DFT results

| Crystal | Symmetry | Case | Theory | Remark | Result |
|---|---|---|---|---|---|
| Ba<sub>2</sub>MgGa<sub>2</sub>P<sub>4</sub> | C2/m, No. 12 | Ga<sub>Mg</sub> defect | HSE06 | - | (1+/0) CTL above the VBM 0.90 eV; (1+/0) CTL below the CBM 0.01 eV |
| SrZnAsF | P4/nmm | O on As's site, in the growth that favours it most | r2SCAN with HSE06 band edges | further charges may be stable | formation energy at the VBM for charge state +1 0.95 eV; formation energy at the VBM for charge state 0 1.98 eV; formation energy at the VBM for charge state -1 2.92 eV |